Computed values

DFT (PBEsol) predicts that randomly distributed substitutional Cl on Mo sites in cubic molybdenum [Im3̄m, no. 229] (c = 12.0/100 per lattice site) (remark: many defects may have changed form on relaxing) has a shortest Cl–Cl distance of 2.63 angstrom, a smallest separation between any chlorine atom and its nearest molybdenum neighbour of 2.31 angstrom and a shortest Mo–Mo distance of 2.48 angstrom.